Computed values

According to OFR2, Fe₁₁Si₅ in Pm3̄m, no. 221 has a density of states N(E) averaged over approximately E_F ± 0.4 eV of 0.729 states/eV per atom, a spin polarization P close to the Fermi level of 46.72 % and a maximum atom-resolved spin moment of 2.590 Bohr magnetons.

At the mBEEF level, Ga₂Al₃ in R3̄m, no. 166 shows a density of states N(E) averaged over approximately E_F ± 0.4 eV of 0.349 states/eV per atom.

At the LDA level, the TiMo₃ (010) surface in Cmmm, no. 65 (11.2 Å film) (remark: doubtful: it includes the strain energy of another functional's geometry) shows a specific surface energy of 3.03 J m-2.

At the r²SCAN+D3(BJ) level, TiW in Pmmn, no. 59 shows a density of states N(E) averaged over approximately E_F ± 0.4 eV of 1.121 states/eV per atom.

According to PET-OMat-S+D3(BJ) (machine-learned potential), Se₁₈S₈I in P1, no. 1 (far pair) has a pair association energy (negative favors association) of -0.001 eV.

At the optB88-vdW level, TaAu5 in P-62m shows a density of states N(E) averaged over approximately E_F ± 0.2 eV of 0.382 states/eV per atom.

According to SOGGA11, a substitutional rhodium impurity at the germanium site (RhGe) in germanium disulfide (GeS₂) in P4₂/nmc, no. 137 (1 in 8) (remark: doubtful: it includes the strain energy of another functional's geometry) has a ΔE_sub of 2.30 eV.

At the PBEsol level, F substituting for O (site 2 of 4) in FeNbO4 in C2/m (1 in 24) (remark: not the ground state) shows a ΔE_sub of -1.22 eV.